Calculated properties

With r2SCAN meta-GGA, we obtain for KVBr5Cl [Imm2] a density of 3.388 g/cm³, a mean distance to the nearest neighbour of 2.528 Å, a lattice constant a of 7.367 Å, a lattice constant b of 8.570 Å, a lattice constant c of 8.150 Å and a mean distance from Cl to its nearest neighbour of 2.259 Å. Calculations on tetragonal Au2 Ca5 O8 [I4/mmm, No. 139] with r2SCAN meta-GGA yield a density of 6.098 g/cm³, a mean distance to the nearest neighbour of 2.137 Å, a lattice constant a of 8.010 Å, a lattice constant c of 6.132 Å and a mean distance from the Ca site to its 8 nearest neighbours of 2.531 Å. Calculations on AsGa2Al2N5 [R3m] with r2SCAN meta-GGA yield a density of 4.759 g/cm³, a mean distance to the nearest neighbour of 1.929 Å, a lattice constant a of 3.151 Å, a lattice constant c of 41.20 Å and a mean distance from the As site to its 4 nearest neighbours of 2.199 Å. With HSE06 hybrid DFT, we obtain for BaZrS3 [R-3c] a density of 4.320 g/cm³, a mean distance to the nearest neighbour of 2.656 Å, a lattice constant a of 7.122 Å, a lattice constant c of 17.05 Å and a mean distance from the Zr site to its 6 nearest neighbours of 2.532 Å. Calculations on orthorhombic In2 S1 Si1 Te2 [Fmm2, No. 42] with DFT (PBEsol) yield a density of 5.579 g/cm³ and a mean distance to the nearest neighbour of 2.670 Å. Calculations on orthorhombic Cd3 Pb1 Te4 [Pmm2, No. 25] with HSE06 hybrid DFT yield a density of 5.715 g/cm³, a mean distance to the nearest neighbour of 2.880 Å, a lattice constant a of 4.688 Å, a lattice constant b of 9.670 Å, a lattice constant c of 6.761 Å and a mean distance from the Pb site to its 4 nearest neighbours of 3.134 Å. Calculations on orthorhombic Ag1 As1 Au1 O8 P1 Sr2 [Amm2, No. 38] with r2SCAN meta-GGA yield a density of 5.776 g/cm³, a mean distance to the nearest neighbour of 1.829 Å, a lattice constant a of 6.896 Å, a lattice constant b of 6.112 Å, a lattice constant c of 9.740 Å and a mean distance from Ag to its 2 nearest neighbours of 2.260 Å. Calculations on rhombohedral Pb4 S2 Te3 Zn1 [R3m, No. 160] with r2SCAN meta-GGA yield a density of 5.931 g/cm³, a mean distance to the nearest neighbour of 2.821 Å, a lattice constant a of 4.314 Å, a lattice constant c of 69.90 Å and a mean distance from the Pb site to its 4 nearest neighbours of 3.041 Å.